- (100)-oriented orthorhombic PbSbO₂I surface in Cmcm, #63, d_slab = 8.6 Å: HSE06 ionisation energy 6.38 eV
- tetragonal Ba₂SrMgO in P4/mmm, #123, substitutional Ca impurity at the Ba site, on 1 of 12 sublattice sites: r²SCAN cell length a 5.641 angstrom, cell length c 5.143 angstrom, average nearest-neighbor distance at the 2-coordinate dopant site 2.453 angstrom, per-atom volume change ΔV/V0 -1.825 %
- NbMn2S6 in C2/m, sheet, 2 layers: r2SCAN+rVV10 work function φ 5.54 eV
- Bi3Te2S in P-3m1, Nb substituting for Bi (next to 3 S), 1 in 18: r2SCAN+rVV10 M_tot per cell 2.01 Bohr magnetons, maximum site-projected spin moment 0.937 Bohr magnetons
- tetragonal Zr₅AlPb₂ in I4/mcm, #140: r2SCAN+rVV10 DOS within ~0.4 eV of EF 0.882 states/eV per atom
- orthorhombic CaPtH₄ in Immm, #71: PBEsol bulk modulus B0 50 GPa
- tetragonal Sc₃Ru₂Cu in P4/mmm, #123: r²SCAN V/N 16.6 Å³ per atom
- Bi2In3SbTe9, sheet: HSE06 (remark: doubtful) ionisation energy 5.59 eV